First-principles data

HSE06 (relaxed in HSE06) + transition-state theory with r²SCAN prefactors gives interstitial hydrogen in amorphous indium gallium zinc oxide (In:Ga:Zn = 1:3:6) (N = 154 atoms, sample 1) (remark: a learned potential made the glass; the activation energy is too high, to judge by measurements) a log10 of the defect's diffusivity in cm²/s (at 100 °C, Fermi level at the conduction band minimum, with trapping at charge -1) of -17.4, a log10 of the defect's diffusivity in cm²/s (at 200 °C, Fermi level at the conduction band minimum, with trapping at charge -1) of -14.0, a log10 of the defect's diffusivity in cm²/s (at 300 °C, Fermi level at the conduction band minimum, with trapping at charge -1) of -11.8 and a log10 of the defect's diffusivity in cm²/s (at 400 °C, Fermi level at the conduction band minimum, with trapping at charge -1) of -10.3. r²SCAN+rVV10 gives the ligand transfer F* + BCl3 → Cl* + BFCl2, which hands Cl to a top Al atom (originally bonded to 2 O and 2 F) on amorphous Al2O3 with 7.2 F per nm² (1.11 nm² cell) (remark: this method missed its lab check on barriers; a barrierless path may exist; a lower path may exist; one patch of a glass that a learned potential made; the surface is metastable, as it has a lower form) an activation barrier (from the adsorbed state) of 0.22 eV, a transition-state energy (relative to the separated reactants) of -0.30 eV, a reverse barrier (from the adsorbed products) of 0.56 eV and an overall barrier (largest rise from any state to a later one, desorption included) of 0.49 eV.